Computed values

crystal & space group & case & theory & remark & surface energy per unit area [J m-2] \\
\hline
(201)-oriented V5C2 surface & No. 12 & - & r²SCAN & - & 2.99 \\
(121)-oriented CuInSiSe4 surface & No. 82 & - & r²SCAN+rVV10 & may be polar & 0.52 \\
Zn8ScIn8Al7O32 & Fmm2 & (101) surface & r²SCAN & - & 1.13 \\
(10-11)-oriented KNiIO6 surface & No. 149 & nonmagnetic calculation & r²SCAN+U & may be polar & 0.71 \\
(001)-oriented Ti2ZnO surface & No. 63 & - & r²SCAN & - & 1.53 \\
CuMg7Sc16O32 & P-43m & (100) surface & r²SCAN & - & 1.35 \\
TiSn15O32 & Fmmm & (011) surface & r²SCAN & - & 1.42 \\
(11-1)-oriented Sc5Te8 surface & No. 12 & - & r²SCAN & - & 0.35 \\